DFT results

Crystal & Theory & Total net Bader charge summed over the adsorbate atoms [e] & Work function change upon adsorption at one adsorbate per 1.35 nm² [eV] & Wavenumber of the stiffest harmonic adsorbate mode [cm-1] \\
\hline
Ru(CH2C(CH)CH2) on the Ru(10-15) surface & rev-vdW-DF2 & -0.47 & -0.28 & 3043 \\